Computed values

According to DFT-r2SCAN, P on Si's site next to a vacancy of Si in beta-Si3N4 in P63/m (charge -3) has a Q_N (Bader, single atom at r = 1.1 Å from the defect centre) of -2.14 e, a Q_N (Bader, single atom at r = 1.8 Å from the defect centre) of -2.23 e, an average net Bader charge of 2 nitrogen atoms at a distance of 2.1 Å from the defect centre of -2.23 e, a Q_Si (Bader, single atom at r = 2.7 Å from the defect centre) of 3.10 e, a Q_N (Bader, single atom at r = 3.0 Å from the defect centre) of -2.23 e and an average net Bader charge of 2 silicon atoms at a distance of 3.0 Å from the defect centre of 3.08 e.

At the ωB97M-V/SMD//B3LYP-D4 level, the aqueous cleavage of the Si-N bond of Si(OH)2-NH in the ring Si(OH)2NH(SiH2NH)3 (a cluster model of silicon nitride) by HF2⁻ (3 further explicit waters, etchant at 1 mol/L, associative path) (remark: this method missed its lab check) shows a TS3 electronic energy (Si-N bond breaks, vs. free reactants) of -54.9 kJ mol⁻¹ and a ΔEel(separated reactants → product complex) of -98.7 kJ mol⁻¹.

At the ωB97X-D3(BJ) level, gaseous In(OAc)⁺ (doublet, cation of: (acetato)indium) shows a distance between the central In atom and a coordinating O atom of 2.150 Å and an O–In–O valence angle of 61 deg.

At the optB88-vdW level, atomic Cl adsorbed on bare C54-TiSi2(001) (adsorbate surface density 0.64 × 10¹⁸ m⁻²) (remark: not checked against measurements; the clean slab may have lower forms; the thin slab distorts; the surface is metastable, as it has a lower form; a bond of the surface opens) shows a ΔE_ads (negative means binding) of -4.27 eV and an adsorption energy E_ads, with ½ E(Cl₂) as the adsorbate reference of -2.90 eV.

At the DFT-r2SCAN level, an O atom (bonded to 1 In, 1 Ga and 1 Zn; to 1 In, 1 Ga and 2 Zn without the defect; 2.98 Å from the defect) at an O vacancy (charge +2; the missing O was bonded to 1 In, 1 Ga and 1 Zn; nearest metals In at 2.1 Å, Zn at 2.2 Å, Ga at 2.4 Å, Zn at 2.9 Å and Zn at 3.0 Å) in amorphous-phase InGaZnO₄ (remark: such values missed their lab check; a learned potential made the glass) shows a C_Q(¹⁷O) of 5.10 MHz and a η (EFG) of 0.67.

At the TASK on r2SCAN+rVV10 geometries level, a shorted capacitor of wurtzite Al0.67Sc0.33N (0001) between Mo(110) electrodes (8 cation planes thick, ordered alloy with zigzag chains of the rarer cation, bcc Mo strained to fit the film, abrupt single-domain model, with 2/3 N added for each outermost cation at its top interface, polarized toward the top interface) (remark: not checked against measurements) shows a normal component of the electric field within the film (negative if directed against the polarisation) of 3.6 MV/cm.

According to DFT-r2SCAN, Ru Σ7 (0001) twist GB (hcp) with P (most stable interstitial site, solute coverage of 1 atom per 1.33 nm²) (remark: this method missed its lab check) has a solute binding energy relative to a substitutional site in bulk Ru, negative if bound of 0.02 eV.

According to DFT-HSE06, FeTi in Pm-3m (structure optimized with r2SCAN) has a ballistic-limit conductance per cross-sectional area, current crossing the (001) plane of 0.270 ×10¹⁵ S/m², a ballistic-limit conductance per cross-sectional area, current crossing the (110) plane of 0.269 ×10¹⁵ S/m² and a ballistic-limit conductance per cross-sectional area, current crossing the (111) plane of 0.271 ×10¹⁵ S/m².

At the transition-state theory on r2SCAN+rVV10 level, the reaction Si-N + HBr → Si-Br + H-N of one molecule with one Si-N bond in vitreous Si₂N₂O (for a single 1.72 Å bond selected for its low transition-state energy, attacked Si coordinated by 1 O and 3 N, leaving N by 3 Si at 87° and 122° to that bond) (remark: not checked against measurements; a learned potential made the glass; the highest of 2 saddles; the attacked bond doesn't fully break; no tunnelling or back reaction) shows a common logarithm of the preexponential factor A in s⁻¹ (T = 900 °C, zero-point contribution included) of 12.9.

At the DFT-PBEsol level, the migration of a lattice Si atom into a neighboring V_Si site in Si₂W in I4/mmm (hop length 2.58 Å, hop vector (0, 0, 0.33) in units of the lattice vectors a, b, c) (remark: not checked against measurements) shows a migration barrier of 1.24 eV.

According to ωB97M-V without VV10//ωB97X-D3(BJ), gaseous HfCp(OMe)3 (name: (cyclopentadienyl)trimethoxohafnium) has a dipole moment of 1.48 D.

According to ωB97X-D3(BJ), gaseous WCp(CO)2(NO)⁺ (doublet, cation of: dicarbonyl(cyclopentadienyl)(nitrosyl)tungsten) has a stockholder (Hirshfeld) charge on W of 0.35 e, a Cp ligand charge (Hirshfeld) of 0.35 e, a Hirshfeld charge on each CO ligand of 0.16 e, a Hirshfeld charge on the nitrosyl ligand of -0.01 e, a Hirshfeld Nα − Nβ for the W atom of 0.75 and a Hirshfeld ρ_spin(Cp) of 0.09.

At the r2SCAN+rVV10 level, polar orthorhombic (Pca21) HfO2 with Ba on 3.12% of the cation sites and compensating vacancies on 1.56% of the O sites ((111) film at -2% biaxial strain, one quasi-random Hf31BaO63 cell, uniform polarization reversal with the polar and spacer layers swapping roles) (remark: this method missed its lab check; real films switch at far lower fields) shows an Ec (intrinsic, max. path slope, forward) of 14.0 MV/cm and a backward intrinsic coercive field (maximum-slope estimate from the switching path) of 8.4 MV/cm.

At the harmonic transition-state theory on optB88-vdW//rev-vdW-DF2 level, the reaction SiCl3N(CH3)2* → SiCl2N(CH3)2* + Cl* on Ni/Si-terminated NiSi(111) (remark: the same calculation in rev-vdW-DF2 missed its lab check on barriers; the saddle is mainly another motion than the bond's breaking) shows a log10(k1/s⁻¹), forward step, T = 200 °C of 8.9, a log10(k1/s⁻¹), forward step, T = 300 °C of 9.5, a log10(k1/s⁻¹), forward step, T = 400 °C of 9.9, a log10 of the reverse rate constant in s⁻¹ at 300 °C, per site at unit coverages of -5.4 and a log10 of the probability of reaction per surface impingement from the gas at 300 °C of -2.6.

According to r2SCAN+rVV10, one CO2 molecule in organosilicate glass (SiCOH) with CH3/Si = 2/3 (Si₂₇C₁₈O₄₅H₅₄ model) (at the saddle point of the hop through one cell's limiting aperture, centered 2.02 Å from the closest atom of the undeformed glass, nearest contact O–H 2.14 Å) (remark: the glass is a bond-switching model) has a highest harmonic vibrational wavenumber of the guest in the rigid glass of 2420 cm^-1, a guest harm. vib. freq. (2nd highest, glass fixed) of 1360 cm^-1, a harmonic wavenumber ν̃ of the 3rd highest guest mode in a rigid glass matrix of 630 cm^-1, a 4th highest guest harmonic frequency in the frozen-host approximation of 620 cm^-1, a 5th highest guest harmonic frequency in the frozen-host approximation of 220 cm^-1 and a 6th highest guest harmonic frequency in the frozen-host approximation of 130 cm^-1.

According to DFT-r2SCAN, lutetium-doped wurtzite Al₀.₆₇Sc₀.₃₃N (12.5% of cation sites) (no applied stress, one SQS realization with cell contents Al₂₆Sc₁₆Lu₆N₄₈) (remark: not checked against measurements) has a cell length a of 3.357 Å and a unit-cell edge c of 4.999 Å.

At the RPBE//rev-vdW-DF2 level, the reaction AlH2(N(CH3)2)* → AlH(N(CH3)2)* + H* on Al-terminated Al3Ti(110) (remark: this method puts whole depositions too far uphill) shows a reaction energy at infinite separation of the adsorbed species of 0.11 eV.

According to r2SCAN+rVV10//rev-vdW-DF2, Pt(CH₂)(CH₃)(CO)₂* decomposition to Pt(CH₃)(CO)₂* + CH₂* on an Si-terminated PtSi(011) slab with axes labelled so that b < a < c (remark: this method puts whole depositions too far uphill) has a reaction energy at infinite separation of the adsorbed species of 0.32 eV.

At the optB88-vdW//rev-vdW-DF2 level, CH₃NC(CH₃)(O)NCH₃* → Me-amd* + O* on the Ir(111) surface (Me-amd: N,N'-dimethylacetamidinate) (remark: the same calculation in rev-vdW-DF2 missed its lab check) shows an activation energy from the adsorbed reactant of 0.36 eV.

According to a collision-limit estimate on ωB97M-V//PBE0-D3(BJ), the gas-phase reaction TiCp2(NEt2)2 → TiCp2(NEt2) + NEt2 (remark: not checked against measurements) has a maximum possible log10 k∞ at 200 °C, k∞ in s⁻¹ of 5.2, a maximum possible log10 k∞ at 300 °C, k∞ in s⁻¹ of 7.9 and a maximum possible log10 k∞ at 400 °C, k∞ in s⁻¹ of 9.8.

According to ωB97M-V//PBE0-D3(BJ), the gas-phase reaction Hf(tBu)Cl3 → HfHCl3 + Me2C=CH2 (remark: not checked against measurements) has a molar enthalpy of reaction, Δ_rH_m, at 298 K of 111.3 kJ mol⁻¹, a Gibbs free energy of reaction at 298 K and 1 bar of 61 kJ mol⁻¹, a Gibbs free energy of reaction at 500 K and 1 bar of 24 kJ mol⁻¹ and a Gibbs free energy of reaction at 700 K and 1 bar of -12 kJ mol⁻¹.

At the PBE0-D3(BJ)//ωB97X-D3(BJ) level, the gas-phase dissociative ionization e⁻ + Si(nBu)Cl2 → Si(nBu)Cl + Cl⁺ + 2 e⁻ (remark: not checked against measurements) shows a thermochemical threshold at 0 K of 16.49 eV.

According to r2SCAN+rVV10, lone ruthenium atom on a free-standing one-layer 1H-MoTe₂ membrane with one vacant Te column (two Te atoms missing) (where the atom settles on the sheet) has a Bader charge of Ru of -0.44 e, an atomic moment of ruthenium by Hirshfeld analysis of 0.00 μ_B, a total spin magnetic moment of 0 μ_B and a shortest Ru–Mo distance d_min of 2.36 Å.

At the LDA on r2SCAN+rVV10 geometries level, an unsupported (112) thin film of I41/amd anatase TiO₂ with a thickness of 6 metal-atom layers (1 × (O → NH) per face per cell, cell area 29 Å²) (remark: not checked against measurements; these methods wrongly put other TiO2 phases below rutile) shows an energy relative to the bulk rutile (P42/mnm) phase and free NH3 and H2O at 0 K of 462.1 meV per cation and an E_bulk(parent crystal) − E_bulk(rutile, P42/mnm) of -35.8 meV per cation.